First-principles data

Ni2InZn [I4/mmm] / DFT (r2SCAN) / mean density of states in a window of roughly ±0.4 eV centred on E_F: 0.538 states/eV per atom
BaMgIn3 [I4mm], V_In^{0} center (5-fold site), 25 atoms/cell / AM05 / mean density of states in a window of roughly ±0.4 eV centred on E_F: 0.453 states/eV per atom
TaWSe4 [P-6m2], Se_W^{0} center, 24 atoms/cell / DFT (LDA) / mean density of states in a window of roughly ±0.4 eV centred on E_F: 0.516 states/eV per atom
Ba2MgAu4Zn3 [P-4m2], neutral Zn vacancy (4-fold site), 30-atom cell / hybrid DFT (HSE06) / mean density of states in a window of roughly ±0.4 eV centred on E_F: 0.408 states/eV per atom
SrRu2Ga5 [C2/m] / hybrid DFT (HSE06) / mean density of states in a window of roughly ±0.4 eV centred on E_F: 0.432 states/eV per atom
Y3PtAl3Ge2 [P-62m], O_i^{0} center, 27 atoms/cell / hybrid DFT (HSE06) / mean density of states in a window of roughly ±0.4 eV centred on E_F: 0.311 states/eV per atom
HfPd2In [P4/mmm] / r2SCAN+SOC / mean density of states in a window of roughly ±0.4 eV centred on E_F: 0.457 states/eV per atom
Sc2Ni3Sn2 [R3m] / DFT (r2SCAN) / mean density of states in a window of roughly ±0.4 eV centred on E_F: 0.646 states/eV per atom